r2SCAN predicts that the (010) facet of ZrSb (space group Cmcm) (5.2 Å thick) has a DOS within ~0.2 eV of EF of 0.783 states/eV per atom.
PBEsol predicts that In substituting for Mg in Mg3RhPd2Ga3 (space group P-62m) (1 in 9) has a substitutional energy of 0.39 eV.
HSE12s gives the (100) facet of Zn₇Cu₂La₃ (space group C2/m) (4.4 Å thick) a DOS within ~0.2 eV of EF of 0.814 states/eV per atom.
SCAN+rVV10 predicts that Zn₃CuAu₂Sc₃ (space group P6̄2m) (remark: doubtful: it includes the strain energy of another functional's geometry) has an E_f of -0.71 eV/atom.
LDA predicts that SnNiLa₃ (space group P6₃/mmc) (remark: doubtful: it includes the strain energy of another functional's geometry) has an E_f of -0.44 eV/atom.
PBEsol predicts that VCo5 (space group C2/m) (remark: doubtful) has a computed bandgap of 0.00 eV.
r2SCAN predicts that Zr substituting for Hf in Hf2V3Rh (space group R-3m) (1 in 8) (remark: doubtful: the average over energy may be far from the value at the Fermi level itself, and can even change the other way) has a DOS within ~0.4 eV of EF of 0.805 states/eV per atom.
OFR2 predicts that the Pt_{Rh}× defect in Rh₂PtCdO₆ (space group Cmmm) (supercell size: 30 atoms, reference: pure elements) (remark: doubtful: it includes the strain energy of another functional's geometry) has a defect formation enthalpy ΔHf of 0.61 eV.
MACE-MPA-0 (machine-learned potential) predicts that Sn substituting for Ga in LaRu2Ga2B (space group P4/mmm) (1 in 8) has a substitutional energy of 0.47 eV.
PBEsol gives Mo₅WN₃ (space group P3m1) a DOS within ~0.4 eV of EF of 0.573 states/eV per atom.
HSE06 gives the (110) facet of Ru₂MnTa₃ (space group P4/mmm) (8.6 Å thick) a work function φ of 4.72 eV.
r2SCAN+rVV10 gives the (110) facet of ZnNiCoTi (space group F4̄3m) (6.1 Å thick) a work function φ of 4.65 eV.